{"formula": "Ga4TeSe3", "sg": "P3m1", "case": "neutral Se vacancy (site 1 of 3), 32-atom cell", "xc": "PBE+D3(BJ)", "mean outward shift of the defect site's first shell of neighbours [Å]": -0.162, "largest shift of a host atom [Å]": 0.164}
{"formula": "(11-20) zinc germanium nitride surface", "sg": "R3m", "case": "6.4 Å thick", "xc": "GGA-PBEsol", "surface energy [J/m²]": 1.35}
{"formula": "MnP-type PdSi", "sg": "Pnma", "case": "(001) surface, 12.2 Å film", "xc": "GGA-PBE", "work function [eV]": 4.57}
{"formula": "W3MoSi8", "sg": "P2/m", "case": "neutral Si vacancy (site 1 of 4), 24-atom cell, from the pure elements", "xc": "rev-vdW-DF2", "remark": "doubtful: it includes the strain energy of another functional's geometry", "defect formation energy [eV]": 2.54}